Simulation summary

| Compound | Symmetry | System | Method | Remark | Result | measured |
|---|---|---|---|---|---|---|
| Yb2SnGe2 | P4/mbm | Zn substituting for Ge, 1 in 12 | HSE06 | doubtful | electronic DOS in a window of about ±0.4 eV centered on the Fermi energy 0.349 states/eV per atom | - |
| TaMn | Pm-3m | (110) surface, 10.7 Å film | GGA-PBEsol | - | calculated energy band gap 0.00 eV | - |
| SrAuZnSi2 | I-4m2 | - | N12 | - | electronic DOS in a window of about ±0.2 eV centered on the Fermi energy 0.229 states/eV per atom | - |
| La3TiPd12 | P4/mmm | neutral Pd vacancy (site 1 of 5), 32-atom cell, from the pure elements | GGA-PBEsol | - | formation enthalpy 1.41 eV | - |
| tetragonal TaSiP(100) surface | P4/nmm, #129 | 8.5 Å film | r²SCAN | - | average distance from each atom to its closest neighbor 2.502 Å; slab thickness d between the centres of the outermost atoms 7.014 Å; minimum interatomic distance 2.439 Å | - |
| D019 MoCo3 | - | substitutional zinc on the cobalt site (ZnCo), 1 in 18 | r²SCAN | doubtful | lattice parameter a 5.091 Å; unit-cell edge length c 4.126 Å; mean dopant–neighbour distance over the 12 closest atoms 2.566 Å; relative change in volume per atom 1.764 % | - |
| ilmenite-type ZnSnO3 | - | substitutional cadmium on the tin site (CdSn), 7.14% Cd | GGA-PBEsol | - | net spin magnetisation per cell 2 Bohr magnetons; largest local magnetic moment (spin contribution) 0.209 Bohr magnetons | - |
| cubic IrRh7 | Fm-3m, #225 | substitutional cobalt on the iridium site (CoIr), 1 in 4 | GGA-PBEsol | - | electronic DOS in a window of about ±0.4 eV centered on the Fermi energy 1.302 states/eV per atom; spin polarisation in the vicinity of the Fermi level -1.89 %; largest local magnetic moment (spin contribution) 1.665 Bohr magnetons | - |
| monoclinic Nb3W4Mo4(110) surface | C2/m, #12 | 8.9 Å film | r²SCAN | - | average distance from each atom to its closest neighbor 2.642 Å; slab thickness d between the centres of the outermost atoms 8.178 Å; minimum interatomic distance 2.512 Å | - |
| B3 ZnO | - | substitutional ruthenium on the zinc site (RuZn), 1 in 16 | SCAN0 | doubtful: the moment doesn't fit the electron count, so bands are partly filled on this k-mesh | calculated width of the largest electronic gap close to E_F 1.854 eV; calculated gap between the highest occupied and lowest unoccupied levels 0.000 eV; net spin magnetisation per cell 4.25 Bohr magnetons; largest local magnetic moment (spin contribution) 3.336 Bohr magnetons | undoped ZnO (zinc blende, F-43m): band gap 3.27 eV |
| cubic PtGaGe | F-43m, #216 | - | HSE06 | - | calculated energy band gap 0.00 eV | - |
| Ti2Rh3 | - | (001)-oriented film, about 8 Å thick, with Ir for the outermost Rh | r²SCAN | - | electron work function 4.67 eV | - |